crystal; space group; method; result
fluorite-type CoSi2; Fm-3m; r2SCAN; "spectral width of the hyperbolic region 0.00 eV; C* (CIE L*C*h) 13; perceptual lightness L* 56.5; a* 3; b* -13; lowest of the three principal plasma energies 6.55 eV"
Fe3Pd8; I4/mmm; r2SCAN; "spectral width of the hyperbolic region 0.00 eV; C* (CIE L*C*h) 3; perceptual lightness L* 85; a* 0.00; b* 3; lowest of the three principal plasma energies 4.96 eV"
PaZrTc2; Fm-3m; r2SCAN; "spectral width of the hyperbolic region 0.00 eV; C* (CIE L*C*h) 1; perceptual lightness L* 82.1; a* -1; b* -1; lowest of the three principal plasma energies 5.51 eV"
TmCu2Ge2; I4/mmm; r2SCAN; "spectral width of the hyperbolic region 0.00 eV; C* (CIE L*C*h) 4; perceptual lightness L* 75; a* 4; b* 1; lowest of the three principal plasma energies 4.27 eV"
ScAg3; Pmmn; r2SCAN; "spectral width of the hyperbolic region 0.00 eV; C* (CIE L*C*h) 13; perceptual lightness L* 77; a* 1; b* 13; lowest of the three principal plasma energies 3.70 eV"
La3AlO; Pm-3m; r2SCAN; "spectral width of the hyperbolic region 0.00 eV; C* (CIE L*C*h) 3; perceptual lightness L* 82.5; a* 3; b* 0.0; lowest of the three principal plasma energies 3.86 eV"
V3Co; Pm-3n; r2SCAN; "spectral width of the hyperbolic region 0.00 eV; C* (CIE L*C*h) 6; perceptual lightness L* 87; a* -3; b* 6; lowest of the three principal plasma energies 3.51 eV"
La4GeTe3; Pm-3m; r2SCAN+rVV10; "spectral width of the hyperbolic region 0.00 eV; C* (CIE L*C*h) 10; perceptual lightness L* 62.5; a* -5; b* 8; lowest of the three principal plasma energies 3.47 eV"
Fe4Ni3; I4/mmm; r2SCAN; "spectral width of the hyperbolic region 0.00 eV; C* (CIE L*C*h) 2; perceptual lightness L* 82; a* -1; b* 2; lowest of the three principal plasma energies 6.14 eV"
Pd3C; R-3c; r2SCAN; "spectral width of the hyperbolic region 0.00 eV; C* (CIE L*C*h) 2; perceptual lightness L* 74; a* 2; b* 0.0; lowest of the three principal plasma energies 3.64 eV"
Rh6Sn4B; P6_3/mmc; r2SCAN; "spectral width of the hyperbolic region 0.00 eV; C* (CIE L*C*h) 9; perceptual lightness L* 82; a* -3; b* 8; lowest of the three principal plasma energies 2.00 eV"
Nb3Bi; Pm-3n; r2SCAN; "spectral width of the hyperbolic region 0.00 eV; C* (CIE L*C*h) 4; perceptual lightness L* 81; a* -2; b* 3; lowest of the three principal plasma energies 2.21 eV"
Ti5ON4; Immm; r2SCAN; "spectral width of the hyperbolic region 0.00 eV; C* (CIE L*C*h) 17; perceptual lightness L* 89; a* -1; b* 17; lowest of the three principal plasma energies 6.67 eV"
ZrMoN; P4/nmm; r2SCAN; "spectral width of the hyperbolic region 0.00 eV; C* (CIE L*C*h) 7; perceptual lightness L* 71; a* 2; b* -7; lowest of the three principal plasma energies 4.71 eV"
Ni2Co3O8; C2/m; r2SCAN; "spectral width of the hyperbolic region 0.00 eV; C* (CIE L*C*h) 4; perceptual lightness L* 65; a* -3; b* -1; solar absorptivity of a planar surface 63 %"
ScRh6P4; P-6; r2SCAN+rVV10; "spectral width of the hyperbolic region 0.00 eV; C* (CIE L*C*h) 3; perceptual lightness L* 76; a* -3; b* 1; lowest of the three principal plasma energies 1.55 eV"
Fe5Pt; Cmmm; r2SCAN; "spectral width of the hyperbolic region 0.00 eV; C* (CIE L*C*h) 5; perceptual lightness L* 80; a* 1; b* 5; lowest of the three principal plasma energies 6.14 eV"
Mn4FeGe3; P-31m; r2SCAN; "spectral width of the hyperbolic region 0.00 eV; C* (CIE L*C*h) 4; perceptual lightness L* 78; a* 1; b* 4; lowest of the three principal plasma energies 2.74 eV"
Y4Ni2GaGe4; C2/m; r2SCAN; "spectral width of the hyperbolic region 0.00 eV; C* (CIE L*C*h) 4; perceptual lightness L* 77; a* -1; b* 4; lowest of the three principal plasma energies 2.07 eV"
V5GaC2; Immm; r2SCAN+rVV10; "spectral width of the hyperbolic region 0.00 eV; C* (CIE L*C*h) 2; perceptual lightness L* 78; a* 2; b* 1; lowest of the three principal plasma energies 2.47 eV"
Ca2Au3Ga2; Cmcm; r2SCAN; "spectral width of the hyperbolic region 0.00 eV; C* (CIE L*C*h) 3; perceptual lightness L* 78.6; a* 1; b* 3; lowest of the three principal plasma energies 3.51 eV"
Nb2AlC MAX phase; -; r2SCAN; "spectral width of the hyperbolic region 0.00 eV; C* (CIE L*C*h) 6; perceptual lightness L* 71.8; a* 6; b* -2; lowest of the three principal plasma energies 2.41 eV"
PrPdGeSi; Cmcm; r2SCAN; "spectral width of the hyperbolic region 0.00 eV; C* (CIE L*C*h) 2; perceptual lightness L* 77; a* 0.00; b* 2; lowest of the three principal plasma energies 3.46 eV"
Ho3Ga4; Immm; r2SCAN+rVV10; "spectral width of the hyperbolic region 0.00 eV; C* (CIE L*C*h) 12; perceptual lightness L* 74; a* 2; b* 11; lowest of the three principal plasma energies 2.36 eV"